Simulation summary

transition-state theory on rev-vdW-DF2//r2SCAN+rVV10 predicts that the reaction C2H5S* + H2O → EtSH + OH* at a full inhibitor layer of ethanethiol (bound by EtSH + OH* → C2H5S* + H2O; 3.3 per nm²) on amorphous HfO2 with 6.7 OH/nm² (1.19 nm² surface unit cell, gas-phase pressure of 10 Pa) (remark: r2SCAN+rVV10 missed its lab check on layers' densities and losses; one patch of a glass that a learned potential made; the reference surface relaxed to a lower form; the saddle may be that of another motion) has an activation energy for reaction out of the adsorbed state from the Arrhenius equation at 250 °C of 0.55 eV, a log10(k/s⁻¹) from the adsorbed state at 250 °C of 6.2, a log10 of the back-reaction rate constant in s⁻¹ at 250 °C of 6.1 and a log10 of the reaction probability per surface collision at 250 °C of -5.5.